DFT results

## 5-layer WSe2 slab with the stacking sequence AbA-BcB-CaC-AbA-BcB, anion positions in capital letters, lowest atomic plane first
LDA results
remark: not checked against measurements
mean electrostatic potential at the atomic positions in layer 2 referenced to that in layer 1 (bottom layer counted first): -52.2 mV
mean electrostatic potential at the atomic positions in layer 3 referenced to that in layer 2 (bottom layer counted first): -65.8 mV
mean electrostatic potential at the atomic positions in layer 4 referenced to that in layer 3 (bottom layer counted first): -65.6 mV
mean electrostatic potential at the atomic positions in layer 5 referenced to that in layer 4 (bottom layer counted first): -78.1 mV

## 5-layer stack of WS2 in AbA CaC BcB CbC BaB stacking, anion positions in capital letters, lowest atomic plane first
optB86b-vdW results
remark: not checked against measurements
mean electrostatic potential at the atomic positions in layer 2 referenced to that in layer 1 (bottom layer counted first): 64.4 mV
mean electrostatic potential at the atomic positions in layer 3 referenced to that in layer 2 (bottom layer counted first): 57.2 mV
mean electrostatic potential at the atomic positions in layer 4 referenced to that in layer 3 (bottom layer counted first): -0.1 mV
mean electrostatic potential at the atomic positions in layer 5 referenced to that in layer 4 (bottom layer counted first): -63.8 mV

## a 5-layer stack of MoS2 in AbA BaB AbA BaB AbA stacking, sites lettered from the bottom, anions in capitals
r2SCAN+rVV10 results
remark: not checked against measurements
mean electrostatic potential at the atomic positions in layer 2 referenced to that in layer 1 (bottom layer counted first): 7.5 mV
interlayer electron transfer from layer 1 up to layer 2: -0.07 ×10¹² cm⁻²
mean electrostatic potential at the atomic positions in layer 3 referenced to that in layer 2 (bottom layer counted first): 0.2 mV
interlayer electron transfer from layer 2 up to layer 3: 0.00 ×10¹² cm⁻²
mean electrostatic potential at the atomic positions in layer 4 referenced to that in layer 3 (bottom layer counted first): -0.2 mV
interlayer electron transfer from layer 3 up to layer 4: 0.00 ×10¹² cm⁻²

## 6-layer stack of H-MoTe2 in AbA BcB AbA BcB AbA BcB stacking, anion positions in capital letters, lowest atomic plane first
optB86b-vdW results
remark: not checked against measurements
mean electrostatic potential at the atomic positions in layer 2 referenced to that in layer 1 (bottom layer counted first): -42.4 mV
mean electrostatic potential at the atomic positions in layer 3 referenced to that in layer 2 (bottom layer counted first): 49.7 mV
mean electrostatic potential at the atomic positions in layer 4 referenced to that in layer 3 (bottom layer counted first): -49.8 mV
mean electrostatic potential at the atomic positions in layer 5 referenced to that in layer 4 (bottom layer counted first): 49.8 mV
mean electrostatic potential at the atomic positions in layer 6 referenced to that in layer 5 (bottom layer counted first): -60.6 mV

## a 5-layer stack of BN in Ab Ca Ac Ba Ab stacking, sites lettered from the bottom, anions in capitals
rev-vdW-DF2 results
remark: not checked against measurements
mean electrostatic potential at the atomic positions in layer 2 referenced to that in layer 1 (bottom layer counted first): -105.1 mV
mean electrostatic potential at the atomic positions in layer 3 referenced to that in layer 2 (bottom layer counted first): -5.2 mV
mean electrostatic potential at the atomic positions in layer 4 referenced to that in layer 3 (bottom layer counted first): -138.0 mV
mean electrostatic potential at the atomic positions in layer 5 referenced to that in layer 4 (bottom layer counted first): -30.8 mV